Calculated properties

Pt2Au2CdGe in P-6m2, at 4.5 GPa by PET-OMat-S (machine-learned potential) => atomic volume 17 Å³ per atom
wurtzite aluminum monophosphide by GFN1-xTB (tight binding) => atomic volume 22 Å³ per atom